First-principles data

1. Ir1 Pt10 Rh1 [C2/m]: DFT-PBEsol (remark: without LO-TO splitting) highest optical phonon frequency at Γ 211 cm⁻¹
2. wolframite-type ScNbO₄, uniaxially strained by +2% along [001], zero transverse strain: DFT-PBEsol low-frequency dielectric constant 30
3. TaAu2 [P6/mmm]: hybrid DFT (HSE06) computed energy band gap 0.0 eV
4. In2 N1 Te1 [P4/mmm]: DFT (r2SCAN) V/N 22 A^3/atom
5. ordered ZnS₀.₇₅Se₀.₂₅ [P4̄m2], 16 GPa: DFT (r2SCAN) length of lattice vector a 3.671 Å, unit cell dimension c 10.35 Å, ρ 5.196 g cm⁻³, mean nearest-neighbour (NN) spacing 2.235 Å, smallest first-neighbour distance of sulfur 2.223 Å, longest S bond length in the first coordination shell 2.226 Å
6. chalcopyrite CdSnP₂: PBEsol+D3(BJ) (remark: doubtful: it includes the strain energy of another functional's geometry) formation energy per atom 0.0 eV/atom [measured: formation enthalpy = -89.8 kJ/mol]
7. ordered AlTlTe₀.₅Se₁.₅ [P3m1]: HSEsol density of electronic states g(E) within roughly 0.2 eV on either side of the Fermi level 0.048 states/eV per atom
8. Ag1 Ni4 [R3̄m]: DFT (r2SCAN) magnetic moment per atom 0.6 μB per atom
9. Al3 Ru1 [P3̄m1]: DFT-PBEsol ρλ product along [001] 6.705 10⁻¹⁶ Ω m²
10. Bi1 K2 S4 Y1 [P2/m], +0.75% uniaxial strain parallel to [100]: DFT-PBEsol elastic strain energy 0.328 meV atom⁻¹, uniaxial stress (tension positive) 0.545 GPa
11. C1 F1 O3 Y1 [P6̄2m]: DFT (r2SCAN) ρ 4.297 g cm⁻³, mean nearest-neighbour (NN) spacing 1.604 Å, length of lattice vector a 6.874 Å, unit cell dimension c 4.757 Å, average bond length from Y to its 11 closest atoms 2.500 Å
12. Ge1 Mg6 O8 [Fm3̄m]: r²SCAN+D3(BJ)-ATM effective mass of electrons 0.38 m₀
13. Cs1 N3 [R3̄m]: DFT (r2SCAN) minimum optical phonon frequency ω_min at the Γ point (imaginary modes negative) 101.0 cm⁻¹
14. Ag2 Ca1 Sn1 [Fm3̄m]: r²SCAN+rVV10 (remark: doubtful) mean Fermi velocity ⟨vF⟩ 9.743 10⁵ m/s
15. In1 N6 Sc2 Y3 [Cmmm]: SG4 V/N 13 A^3/atom
16. BaZnPH [P3m1]: DFT (r2SCAN) hole effective mass (harmonic mean over directions) 2.673 m₀
17. As1 Li1 Zn1 [P6₃/mmc]: WC effective mass of electrons 0.08 m₀
18. ordered In₀.₅Al₀.₅N [P3m1]: TASK computed energy band gap 1.9 eV [measured: In0.5Al0.5N (alloy, wurtzite, P63mc): optical gap = 2.56 eV (film, sputtered on sapphire, degenerate n-type 10^20-10^21 cm-3, Burstein-Moss shifted)]
19. B8 Cr3 V1 [P6/mmm]: DFT (r2SCAN) formation energy per atom -0.5 eV/atom
20. H1 Li1 Se1 [Cc], +1.6% uniaxial strain parallel to [001]: PET-OMat-S (machine-learned potential) (remark: without LO-TO splitting) highest optical phonon frequency at Γ 2294 cm⁻¹
21. C6 Ge1 Si5 [P31m]: hybrid DFT (HSE06) (remark: doubtful: it includes the strain energy of another functional's geometry) formation energy per atom -0.2 eV/atom
22. Au1 Mg3 Pt2 [P4/mmm], 3 GPa: DFT (r2SCAN) V/N 16 A^3/atom
23. infinite-layer SrCuO₂ [P4/mmm], +1.6% biaxial (001) strain at constant perpendicular cell length: hybrid DFT (HSE06) density of electronic states g(E) within roughly 0.2 eV on either side of the Fermi level 0.145 states/eV per atom, elastic strain energy 7.715 meV atom⁻¹, ⟨σ∥⟩ (tension positive) 5.624 GPa
24. Au2 Sr1 Zr1 [P4/mmm]: vdW-DF2 formation energy per atom -0.7 eV/atom